First-principles data

the Ge–N bond-breaking step in wet etching of surface-oxidized germanium nitride by aqueous H2O2 (Ge(OH)3-NHGe(OH)3 cluster, no O–O scission) (associative attack at 1 molar etchant, with 3 more water molecules included explicitly) was studied in ωB97M-V/C-PCM//B3LYP-D4 (remark: this method missed its lab check), where its Gibbs free energy barrier at 25 °C (largest rise from the reactants or any preceding minimum) equals 62.9 kJ mol⁻¹ and its log₁₀(k_TST/s⁻¹) per bond (25 °C, [etchant] = 1 M) equals 1.8.
Within LC-ωPBE-D3(BJ)/SMD//B3LYP-D4, the aqueous cleavage of the Si-N bond of Si(NHSiH3)(OH)2-NHSiH3 (a cluster model of silicon nitride) by OH⁻ (3 further explicit waters, etchant at 1 mol/L, associative path) (remark: this method missed its lab check; ωB97M-V's Si-N barriers are far below those from measured etch rates) is found to have a Gibbs free energy barrier at 25 °C (largest rise from the reactants or any preceding minimum) of 68.9 kJ mol⁻¹ and a log₁₀(k_TST/s⁻¹) per bond (25 °C, [etchant] = 1 M) of 0.7.
the aqueous cleavage of the P-O bond of PO(OH)2-OPO(OH)2 (a cluster model of phosphosilicate glass) by acid hydrolysis with H3O⁺ (3 further explicit waters, etchant at 1 mol/L, associative path) was studied in ωB97M-V/SMD//B3LYP-D4 (remark: this method missed its lab check; probably too high, as the hydronium must stay beside the bond), where its Gibbs free energy barrier at 25 °C (largest rise from the reactants or any preceding minimum) equals 82.3 kJ mol⁻¹, its log₁₀(k_TST/s⁻¹) per bond (25 °C, [etchant] = 1 M) equals -1.6 and its log_10 of the per-bond second-order Eyring rate constant (M⁻¹ s⁻¹) at 25 °C in the dilute limit equals -0.5.
the aqueous oxidation of the Si-H bond of SiH2F-H by H2O2 (3 further explicit waters, etchant at 1 mol/L, an alternative to the lowest path found, multistep oxidation) was studied in DLPNO-CCSD(T)/CBS//B3LYP-D4 plus ωB97M-V/SMD solvation (remark: this method missed its lab check; rough, as a constrained structure stands in for a saddle), where its Gibbs free energy barrier at 25 °C (largest rise from the reactants or any preceding minimum) equals 113.2 kJ mol⁻¹.
Zr–O bond cleavage in ZrF3-OZr(OH)3 (a cluster model of ZrO2) by OH⁻ in aqueous solution (hydrolysis reaction, 3 additional explicit waters, etchant concentration 1 mol/L) was studied in PBE0-D3(BJ)/SMD//B3LYP-D4 (remark: this method missed its lab check; the metal has fewer neighbors than in many solids, so may react far more easily than its film; the metal may hold too few waters; ωB97M-V's barriers on metals are below measured ones; forms with a further bridge, which can be much lower, were left out), where its Gibbs free energy barrier at 25 °C (largest rise from the reactants or any preceding minimum) equals 55.2 kJ mol⁻¹ and its log₁₀(k_TST/s⁻¹) per bond (25 °C, [etchant] = 1 M) equals 3.1.
Within r²SCAN-D4/SMD//B3LYP-D4, the aqueous cleavage of the Si-H bond of SiH(SiH3)2-H (a cluster model of silicon) by two HF (associative reaction path, 1 M etchant as a preformed complex, 3 added explicit waters) (remark: this method missed its lab check) is found to have a Gibbs free energy barrier at 25 °C (largest rise from the reactants or any preceding minimum) of 83.3 kJ mol⁻¹ and a log10 k (Eyring, per bond, k in s⁻¹, 25 °C, 1 M preassociated etchant) of -1.8.
aqueous-phase Si–F bond scission in Si(OH)3-F by water (aided by NH3) (associative attack at 1 molar etchant, with 3 more water molecules included explicitly) was studied in PBE0-D3(BJ)/SMD//B3LYP-D4 (remark: this method missed its lab check), where its Gibbs free energy barrier at 25 °C (largest rise from the reactants or any preceding minimum) equals 38.3 kJ mol⁻¹ and its log₁₀(k_TST/s⁻¹) per bond (25 °C, [etchant] = 1 M) equals 6.1.
the aqueous oxidation of the Ge-H bond of Ge(SiH3)2F-H (a cluster model of SiGe) by H2O2 (3 further explicit waters, etchant at 1 mol/L, an alternative to the lowest path found, one-step oxidation) was studied in PBE0-D3(BJ)/SMD//B3LYP-D4 (remark: this method missed its lab check; ωB97M-V's barriers for Ge and SiGe are far above those from measured etch rates), where its Gibbs free energy barrier at 25 °C (largest rise from the reactants or any preceding minimum) equals 129.8 kJ mol⁻¹.
Within ωB97M-V/SMD//B3LYP-D4, the aqueous cleavage of the Ge-O bond of GeCl2(OH)-OGeH3 (a cluster model of GeO2) by HCl (3 further explicit waters, etchant at 1 mol/L, its parts already together, associative path) (remark: this method missed its lab check) is found to have a Gibbs free energy barrier at 25 °C (largest rise from the reactants or any preceding minimum) of 38.2 kJ mol⁻¹ and a log10 k (Eyring, per bond, k in s⁻¹, 25 °C, 1 M preassociated etchant) of 6.1.
Within ωB97M-V/C-PCM//B3LYP-D4, the aqueous cleavage of the Si-O bond of Si(OH)-O at a corner of the prism Si6O9, on the edge between its two triangles, whose other corners bear H (a cluster model of SiO2) by acid hydrolysis with H3O⁺ (associative alternative to the lowest reaction path identified, at 1 M etchant with 3 more explicit waters) (remark: this method missed its lab check; probably too high, as the hydronium must stay beside the bond) is found to have a Gibbs free energy barrier at 25 °C (largest rise from the reactants or any preceding minimum) of 116.0 kJ mol⁻¹.
Si-Si bond cleavage in Si(SiH3)(OH)F-SiH3 (a cluster model of silicon) by HF in aqueous solution (associative attack at 1 molar etchant, with 3 more water molecules included explicitly) was studied in r²SCAN-D4/SMD//B3LYP-D4 (remark: this method missed its lab check), where its Gibbs free energy barrier at 25 °C (largest rise from the reactants or any preceding minimum) equals 69.7 kJ mol⁻¹ and its log₁₀(k_TST/s⁻¹) per bond (25 °C, [etchant] = 1 M) equals 0.6.
splitting of Si(CH3)3–CH3 (a cluster mimicking low-k organosilica) at the Si–C bond by HF under aqueous conditions (3 extra explicit H2O, [etchant] = 1 M, direct route, no adduct) was studied in ωB97M-V/C-PCM//B3LYP-D4 (remark: this method missed its lab check), where its Gibbs free energy barrier at 25 °C (largest rise from the reactants or any preceding minimum) equals 176.7 kJ mol⁻¹ and its log₁₀(k_TST/s⁻¹) per bond (25 °C, [etchant] = 1 M) equals -18.2.
Si–O bond cleavage in Si(OSiH3)(OH)2-OSiH3 (a cluster model of SiO2) by H2F3⁻ in aqueous solution (associative attack at 1 molar etchant, with 3 more water molecules included explicitly) was studied in ωB97M-V/SMD//B3LYP-D4 (remark: this method missed its lab check), where its Gibbs free energy barrier at 25 °C (largest rise from the reactants or any preceding minimum) equals 48.3 kJ mol⁻¹, its log₁₀(k_TST/s⁻¹) per bond (25 °C, [etchant] = 1 M) equals 4.3 and its log_10 of the per-bond second-order Eyring rate constant (M⁻¹ s⁻¹) at 25 °C in the dilute limit equals 4.3.
Within PBE0-D3(BJ)/SMD//B3LYP-D4, the aqueous cleavage of the Si-O bond of Si(OSiH3)3-OH (a cluster model of SiO2) by HCl (3 further explicit waters, etchant at 1 mol/L, its parts already together, direct path with no adduct) (remark: this method missed its lab check) is found to have a Gibbs free energy barrier at 25 °C (largest rise from the reactants or any preceding minimum) of 88.1 kJ mol⁻¹ and a log10 k (Eyring, per bond, k in s⁻¹, 25 °C, 1 M preassociated etchant) of -2.6.
Within PBE0-D3(BJ)/SMD//B3LYP-D4, aqueous Y-O scission with HF as the etching species (Y(OH)2(H2O)-OY(OH)2(H2O) cluster for Y2O3) (3 additional explicit waters, etchant concentration 1 mol L⁻¹, via initial coordination of the entering ligand to the metal, not the lowest route located) (remark: this method missed its lab check; the metal has fewer neighbors than in many solids, so may react far more easily than its film; the metal may hold too few waters; ωB97M-V's barriers on metals are below measured ones; forms with a further bridge, which can be much lower, were left out) is found to have a Gibbs free energy barrier at 25 °C (largest rise from the reactants or any preceding minimum) of 30.4 kJ mol⁻¹.
Within ωB97M-V/SMD//B3LYP-D4, the aqueous cleavage of the Ge-O bond of Ge(OH)3-OSiH3 (a cluster model of SiGe's oxide) by two HF (3 further explicit waters, etchant at 1 mol/L, its parts already together, a second alternative to the lowest path found, associative path) (remark: this method missed its lab check) is found to have a Gibbs free energy barrier at 25 °C (largest rise from the reactants or any preceding minimum) of 41.5 kJ mol⁻¹.
the aqueous cleavage of the Si-N bond of SiH3-NHSiH3 (a cluster model of hydrogen-rich nitride or polysilazane) by HF (3 further explicit waters, etchant at 1 mol/L, associative path) was studied in ωB97M-V/C-PCM//B3LYP-D4 (remark: this method missed its lab check; ωB97M-V's Si-N barriers are far below those from measured etch rates), where its Gibbs free energy barrier at 25 °C (largest rise from the reactants or any preceding minimum) equals 65.6 kJ mol⁻¹ and its log₁₀(k_TST/s⁻¹) per bond (25 °C, [etchant] = 1 M) equals 1.3.
Within PBE0-D3(BJ)/SMD//B3LYP-D4, the aqueous cleavage of the Si-H bond of Si(OSiH3)3-H (a cluster model of silicon's native oxide) by water (helped by H3PO4) (associative alternative to the lowest reaction path identified, at 1 M etchant with 3 more explicit waters) (remark: this method missed its lab check) is found to have a Gibbs free energy barrier at 25 °C (largest rise from the reactants or any preceding minimum) of 102.5 kJ mol⁻¹.
the aqueous cleavage of the Ga-O bond of Ga(OH)2(H2O)-OSn(OH)3 (a cluster model of an oxide of In, Ga, Zn or Sn, such as IGZO or ITO) by OH⁻ (hydrolysis reaction, 3 additional explicit waters, etchant concentration 1 mol/L) was studied in LC-ωPBE-D3(BJ)/SMD//B3LYP-D4 (remark: this method missed its lab check; the metal has fewer neighbors than in many solids, so may react far more easily than its film; the metal may hold too few waters; ωB97M-V's barriers on metals are below measured ones; forms with a further bridge, which can be much lower, were left out), where its Gibbs free energy barrier at 25 °C (largest rise from the reactants or any preceding minimum) equals 23.8 kJ mol⁻¹ and its log₁₀(k_TST/s⁻¹) per bond (25 °C, [etchant] = 1 M) equals 8.6.
Within LC-ωPBE-D3(BJ)/SMD//B3LYP-D4, HF-induced Si–N bond scission at the Si(NH2)2-NH unit of the silicon nitride model ring Si(NH2)2NH(SiH2NH)3 in water (associative alternative to the lowest reaction path identified, at 1 M etchant with 3 more explicit waters) (remark: this method missed its lab check; ωB97M-V's Si-N barriers are far below those from measured etch rates) is found to have a Gibbs free energy barrier at 25 °C (largest rise from the reactants or any preceding minimum) of 67.5 kJ mol⁻¹.
Within ωB97M-V/C-PCM//B3LYP-D4, the aqueous oxidation of the Si-Ge bond of SiH3-GeH3 (a cluster model of SiGe) by peracetic acid (3 further explicit waters, etchant at 1 mol/L, one-step oxidation) (remark: this method missed its lab check; ωB97M-V's barriers for Ge and SiGe are far above those from measured etch rates) is found to have a Gibbs free energy barrier at 25 °C (largest rise from the reactants or any preceding minimum) of 129.5 kJ mol⁻¹ and a log₁₀(k_TST/s⁻¹) per bond (25 °C, [etchant] = 1 M) of -9.9.
Within PBE0-D3(BJ)/SMD//B3LYP-D4, Si–O bond rupture in the SiF3-OSi(NH2)3 cluster model of silicon oxynitride on acid hydrolysis by H3O⁺ in aqueous medium (associative alternative to the lowest reaction path identified, at 1 M etchant with 3 more explicit waters) (remark: this method missed its lab check; rough, as a constrained structure stands in for a saddle) is found to have a Gibbs free energy barrier at 25 °C (largest rise from the reactants or any preceding minimum) of 41.1 kJ mol⁻¹.
the wet chemical oxidation of the Si-Si bond in silicon (cluster model Si(OH)3-SiH3) by aqueous ClO⁻ (one-step oxidation, [etchant] = 1 M, 3 extra explicit H2O) was studied in DLPNO-CCSD(T)/CBS//B3LYP-D4 plus ωB97M-V/SMD solvation (remark: this method missed its lab check), where its Gibbs free energy barrier at 25 °C (largest rise from the reactants or any preceding minimum) equals 40.0 kJ mol⁻¹ and its log₁₀(k_TST/s⁻¹) per bond (25 °C, [etchant] = 1 M) equals 5.8.
Within ωB97M-V/C-PCM//B3LYP-D4, F⁻-induced rupture of the Si–Si bond in the model silicon cluster Si(SiH3)2(OH)-SiH3 in water with NH4⁺ present (associative reaction path, 1 M etchant as a preformed complex, 3 added explicit waters) (remark: this method missed its lab check) is found to have a Gibbs free energy barrier at 25 °C (largest rise from the reactants or any preceding minimum) of 62.8 kJ mol⁻¹ and a log10 k (Eyring, per bond, k in s⁻¹, 25 °C, 1 M preassociated etchant) of 1.8.
aqueous Si-O scission with NH3 as the etching species (Si(OH)3-OSiH3 cluster for SiO2) (associative attack at 1 molar etchant, with 3 more water molecules included explicitly) was studied in DLPNO-CCSD(T)/CBS//B3LYP-D4 plus ωB97M-V/SMD solvation (remark: this method missed its lab check), where its Gibbs free energy barrier at 25 °C (largest rise from the reactants or any preceding minimum) equals 124.9 kJ mol⁻¹ and its log₁₀(k_TST/s⁻¹) per bond (25 °C, [etchant] = 1 M) equals -9.1.
acidic In–N hydrolysis (cluster: In(OH)F(H2O)-NHIn(OH)2(H2O), model for: InN, etchant: aq. H3O⁺) (hydrolysis reaction, 3 additional explicit waters, etchant concentration 1 mol/L) was studied in ωB97M-V/SMD//B3LYP-D4 (remark: this method missed its lab check; the metal has fewer neighbors than in many solids, so may react far more easily than its film; the metal may hold too few waters; ωB97M-V's barriers on metals are below measured ones; forms with a further bridge, which can be much lower, were left out), where its Gibbs free energy barrier at 25 °C (largest rise from the reactants or any preceding minimum) equals 75.7 kJ mol⁻¹ and its log₁₀(k_TST/s⁻¹) per bond (25 °C, [etchant] = 1 M) equals -0.5.
Within ωB97M-V/C-PCM//B3LYP-D4, the aqueous oxidation of the Ge-Ge bond of GeH(GeH3)F-GeH3 (a cluster model of germanium) by H2O2 (3 further explicit waters, etchant at 1 mol/L, an alternative to the lowest path found, one-step oxidation) (remark: this method missed its lab check; ωB97M-V's barriers for Ge and SiGe are far above those from measured etch rates) is found to have a Gibbs free energy barrier at 25 °C (largest rise from the reactants or any preceding minimum) of 137.3 kJ mol⁻¹.
Within LC-ωPBE-D3(BJ)/SMD//B3LYP-D4, the aqueous reaction of water with the GaAs model cluster Ga(OH)2(H2O)-AsH2 that breaks the Ga–As bond (no further explicit waters, etchant at 1 mol/L, hydrolysis) (remark: this method missed its lab check; the metal has fewer neighbors than in many solids, so may react far more easily than its film; the metal may hold too few waters; ωB97M-V's barriers on metals are below measured ones) is found to have a Gibbs free energy barrier at 25 °C (largest rise from the reactants or any preceding minimum) of 84.0 kJ mol⁻¹ and a log₁₀(k_TST/s⁻¹) per bond (pure H₂O, 25 °C) of -1.9.
aqueous Si-N scission with HF as the etching species (Si(NH2)3-N(CH3)SiH3 cluster for SiCN) (associative attack at 1 molar etchant, with 3 more water molecules included explicitly) was studied in ωB97M-V/SMD//B3LYP-D4 (remark: this method missed its lab check; probably overstates the barrier, as another protonated group would leave first; ωB97M-V's Si-N barriers are far below those from measured etch rates), where its Gibbs free energy barrier at 25 °C (largest rise from the reactants or any preceding minimum) equals 46.3 kJ mol⁻¹ and its log₁₀(k_TST/s⁻¹) per bond (25 °C, [etchant] = 1 M) equals 4.7.
the aqueous cleavage of the B-O bond of B(OH)2-OPO(OH)2 (a cluster model of borophosphosilicate glass) by OH⁻ (associative attack at 1 molar etchant, with 3 more water molecules included explicitly) was studied in ωB97M-V/SMD//B3LYP-D4 (remark: this method missed its lab check), where its Gibbs free energy barrier at 25 °C (largest rise from the reactants or any preceding minimum) equals 23.8 kJ mol⁻¹ and its log₁₀(k_TST/s⁻¹) per bond (25 °C, [etchant] = 1 M) equals 8.6.
Within LC-ωPBE-D3(BJ)/SMD//B3LYP-D4, the aqueous reaction in which H2O2 oxidizes the germanium cluster model GeH(GeH3)2-H at its Ge–H bond (one-step oxidation, [etchant] = 1 M, 6 extra explicit H2O) (remark: this method missed its lab check; B3LYP-D4 and ωB97M-V disagree, so the saddle may be misplaced; ωB97M-V's barriers for Ge and SiGe are far above those from measured etch rates) is found to have a Gibbs free energy barrier at 25 °C (largest rise from the reactants or any preceding minimum) of 181.7 kJ mol⁻¹ and a log₁₀(k_TST/s⁻¹) per bond (25 °C, [etchant] = 1 M) of -19.0.
Within PBE0-D3(BJ)/SMD//B3LYP-D4, H3PO4-mediated Si–N bond cleavage in the Si(NH2)2(OH)-N(SiH3)2 cluster model of SiN_x in water (associative attack at 1 molar etchant, with 3 more water molecules included explicitly) (remark: this method missed its lab check; probably overstates the barrier, as another protonated group would leave first; ωB97M-V's Si-N barriers are far below those from measured etch rates) is found to have a Gibbs energy of activation at 25 °C taken as the largest increase from the reactants or any preceding minimum on or off the reaction path of 48.4 kJ mol⁻¹ and a log₁₀(k_TST/s⁻¹) per bond (25 °C, [etchant] = 1 M) of 4.3.